LAK on r2SCAN geometries predicts that an In atom (neighbours O at 2.06, 2.10, 2.11, 2.15 and 2.41 Å; nearest metal In at 3.09 Å; 2.15 Å from the defect) at an O vacancy (charge +1; the missing O was bonded to 3 In; nearest metals In at 2.1 Å, In at 2.3 Å, In at 2.5 Å, Ga at 3.2 Å and Zn at 3.6 Å) in low-density amorphous structure of InGaZnO4 at 4.75 grams per cubic centimetre (remark: not checked against measurements; a learned potential made the glass; it may ionize in a larger cell; the isotropic part lacks core polarization; this form is never the stable one in HSE06) has a Fermi contact term for ¹¹⁵In of 677 MHz, a ¹¹⁵In hyperfine coupling tensor principal component (smallest in magnitude) of 663 MHz, a principal ¹¹⁵In hyperfine coupling constant of intermediate magnitude of 664 MHz and a principal value of A(¹¹⁵In) with the largest magnitude of 704 MHz.